Computed values

With PBE0-D3(BJ)//ωB97X-D3(BJ), we obtain for the reaction Al(N(CH3)2)3(g) + SiH4(g) → Al(N(CH3)2)2(SiH3)(g) + HN(CH3)2(g) (remark: not checked against measurements) a Δ‡H at 298 K (singlet PES, referenced to separated reactants) of 80.3 kJ mol⁻¹.

With ωB97M-V//PBE0-D3(BJ), we obtain for the gas-phase reaction AlMe2(OMe) → AlHMe2 + HCHO (remark: not checked against measurements; the saddle lies below the separated products) a one-step enthalpy of the transition state relative to the reactants at 298 K of 189.1 kJ mol⁻¹, a single-step barrier height in Gibbs free energy at 298 K and 1 bar of 193 kJ mol⁻¹, a single-step barrier height in Gibbs free energy at 500 K and 1 bar of 194 kJ mol⁻¹ and a single-step barrier height in Gibbs free energy at 700 K and 1 bar of 195 kJ mol⁻¹.

With r2SCAN-D4//PBE0-D3(BJ), we obtain for the gas-phase reaction InH2(NEtMe) → InH2(NHMe) + C2H4 (remark: not checked against measurements) a one-step enthalpy of the transition state relative to the reactants at 298 K of 257.4 kJ mol⁻¹.

With PBE0-D3(BJ), we obtain for the gas-phase reaction Al(OiPr)3 → Al(OH)(OiPr)2 + propene (remark: not checked against measurements) a one-step enthalpy of the transition state relative to the reactants at 298 K of 253.5 kJ mol⁻¹ and a ΔS^‡ for one step at 298 K, 1 bar of 20 J/(mol K).

Calculations on the gas-phase abstraction Ru(EtCp)2 + H → Ru(cyclo[C(CHCH3)CHCHCHCH])(EtCp) + H2 with ωB97M-V//ωB97X-D3(BJ) (remark: this method missed its lab check on activation energies) yield an enthalpy of activation at 298 K (doublet pathway, from separated reactants) of 23.1 kJ mol⁻¹.

Calculations on the gas-phase reaction of Ru(CO)4 with CH3OH giving the oxidative-addition product RuH(CH3O)(CO)4 with r2SCAN-D4//ωB97X-D3(BJ) (remark: the same calculation in ωB97M-V missed its lab check on activation energies) yield a Δ‡H at 298 K (singlet PES, referenced to separated reactants) of 51.1 kJ mol⁻¹.

With PBE0-D3(BJ)//ωB97X-D3(BJ), we obtain for the abstraction reaction SiH3N(CH3)2 + CH3 → SiH3N(CH2)(CH3) + CH4 in the gas phase (remark: the same calculation in ωB97M-V missed its lab check on activation energies) an enthalpy of activation at 298 K (doublet pathway, from separated reactants) of 20.0 kJ mol⁻¹.

Calculations on the abstraction reaction VCl4 + H → VCl3 + HCl in the gas phase with r2SCAN-D4//ωB97X-D3(BJ) (remark: the same calculation in ωB97M-V missed its lab check on activation energies) yield a 298 K activation enthalpy for the triplet channel measured from the separated-reactant asymptote of -12.5 kJ mol⁻¹.

Calculations on the gas-phase reaction GeH3(OiPr) → GeH3(OH) + propene with CCSD(T)//PBE0-D3(BJ) (remark: not checked against measurements) yield a one-step enthalpy of the transition state relative to the reactants at 298 K of 259.4 kJ mol⁻¹.

Calculations on the gas-phase reaction Si(CH3)3(NHSi(CH3)3) + SiH3OH → Si(CH3)3(OSiH3) + Si(CH3)3(NH2) (second reactant: a molecular model of a lone silanol, in its smallest model; surface modeled: silica) with ωB97M-V//ωB97X-D3(BJ) (remark: not checked against measurements) yield a Δ‡H at 298 K (singlet PES, referenced to separated reactants) of 74.7 kJ mol⁻¹.

With PW6B95-D3(BJ)//ωB97X-D3(BJ), we obtain for the gas-phase addition MoOCl3 + H2 → MoH(OH)Cl3 (remark: not checked against measurements) an enthalpy of activation at 298 K (doublet pathway, from separated reactants) of 160.3 kJ mol⁻¹.

With ωB97M-V//PBE0-D3(BJ), we obtain for the gas-phase reaction TeF2 + NH3 → TeF(NH2) + HF (remark: not checked against measurements; the barrier from the reactants' complex may be much higher) an enthalpy of activation at 298 K (one step, relative to separated reactants) of 63.1 kJ mol⁻¹, a ΔG^‡ at 298 K, 1 bar for one step, referenced to isolated reactants of 109 kJ mol⁻¹, a ΔG^‡ at 500 K, 1 bar for one step, referenced to isolated reactants of 140 kJ mol⁻¹ and a ΔG^‡ at 700 K, 1 bar for one step, referenced to isolated reactants of 171 kJ mol⁻¹.

With ωB97M-V//PBE0-D3(BJ), we obtain for the gas-phase reaction Si(NMe2)4 → SiH(NMe2)3 + MeN=CH2 (remark: not checked against measurements) a one-step enthalpy of the transition state relative to the reactants at 298 K of 333.8 kJ mol⁻¹, a single-step barrier height in Gibbs free energy at 298 K and 1 bar of 336 kJ mol⁻¹, a single-step barrier height in Gibbs free energy at 500 K and 1 bar of 336 kJ mol⁻¹ and a single-step barrier height in Gibbs free energy at 700 K and 1 bar of 336 kJ mol⁻¹.

With r2SCAN-D4//PBE0-D3(BJ), we obtain for the gas-phase reaction GaH2(CF3) → GaH + CHF3 (remark: not checked against measurements) a one-step enthalpy of the transition state relative to the reactants at 298 K of 223.1 kJ mol⁻¹.

Calculations on the gas-phase reaction SiEt(OMe)3 → SiH(OMe)3 + C2H4 with ωB97M-V//PBE0-D3(BJ) (remark: not checked against measurements) yield a one-step enthalpy of the transition state relative to the reactants at 298 K of 345.9 kJ mol⁻¹, a single-step barrier height in Gibbs free energy at 298 K and 1 bar of 354 kJ mol⁻¹, a single-step barrier height in Gibbs free energy at 500 K and 1 bar of 357 kJ mol⁻¹ and a single-step barrier height in Gibbs free energy at 700 K and 1 bar of 360 kJ mol⁻¹.

Calculations on the gas-phase reaction Ni(CH2CHCH2)Cp → Ni + cyclo[CH(CH2CHCH2)CHCHCHCH] with r2SCAN-D4//PBE0-D3(BJ) (remark: the same calculation in ωB97M-V missed its lab check on main-group barriers; the saddle lies below the separated products; the products need a change of spin) yield an Eyring activation enthalpy at 298 K (single step) of 182.5 kJ mol⁻¹.

With ωB97M-V//ωB97X-D3(BJ), we obtain for the abstraction reaction RhH(CO)4 + CH3 → Rh(CO)4 + CH4 in the gas phase (remark: this method missed its lab check on activation energies) an enthalpy of activation at 298 K (doublet pathway, from separated reactants) of 0.9 kJ mol⁻¹.

With CCSD(T)//ωB97X-D3(BJ), we obtain for the gas-phase conversion of B(CH3)3 to CH3B(CH3)SiH3 via silylation by SiH4 with release of CH4 (remark: not checked against measurements) a Δ‡H at 298 K (singlet PES, referenced to separated reactants) of 128.5 kJ mol⁻¹.

With r2SCAN-D4//PBE0-D3(BJ), we obtain for the gas-phase reaction B(iPr)Cl2 → BHCl2 + propene (remark: the same calculation in ωB97M-V missed its lab check) a one-step enthalpy of the transition state relative to the reactants at 298 K of 162.8 kJ mol⁻¹.

With RPBE//PBE0-D3(BJ), we obtain for the gas-phase reaction AlHBr2 → AlBr + HBr (remark: the same calculation in ωB97M-V missed its lab check on main-group barriers) an Eyring activation enthalpy at 298 K (single step) of 221.7 kJ mol⁻¹.

Calculations on the gas-phase reaction SiCl3(CH2CH2CH3) + Si(O)(OSiH3)3 → SiCl3(CHCH2CH3) + Si(OH)(OSiH3)3 (second reactant: a molecular model of a non-bridging oxygen, which is an Si-O radical; surface modeled: silica) with PW6B95-D3(BJ)//ωB97X-D3(BJ) (remark: not checked against measurements) yield an enthalpy of activation at 298 K (doublet pathway, from separated reactants) of -35.1 kJ mol⁻¹.

With PW6B95-D3(BJ)//ωB97X-D3(BJ), we obtain for the abstraction reaction SiH2Cl2 + CF3 → SiHCl2 + CHF3 in the gas phase (remark: the same calculation in ωB97M-V missed its lab check on activation energies) an enthalpy of activation at 298 K (doublet pathway, from separated reactants) of 14.0 kJ mol⁻¹.

With r2SCAN-D4//ωB97M-V, we obtain for the gas-phase reaction RuCpEt(CO)2 + SiH4 → RuCpH(CO)2 + SiH3Et (remark: not checked against measurements; the program warned about an electronic state; oxidative addition wasn't searched) an enthalpy of activation at 298 K (one step, relative to separated reactants) of 291.6 kJ mol⁻¹.

Calculations on the gas-phase reaction of RhCl(PF3) with N2H4 giving the oxidative-addition product Rh(NH2)2Cl(PF3) with PW6B95-D3(BJ)//ωB97X-D3(BJ) (remark: the same calculation in ωB97M-V missed its lab check on activation energies) yield a 298 K activation enthalpy for the triplet channel measured from the separated-reactant asymptote of 45.7 kJ mol⁻¹.